CaCuMg14O16 (space group Pmmm, no. 47) by r2SCAN → bulk modulus K 162 GPa
Ba2NiIrO6 (space group Fm-3m, no. 225) by r2SCAN+U → bulk modulus K 143 GPa
RhSbF6 (space group Fm-3m) by r2SCAN → bulk modulus K 94 GPa
Sc2ZnGa (space group P4/mmm) by r2SCAN → bulk modulus K 84 GPa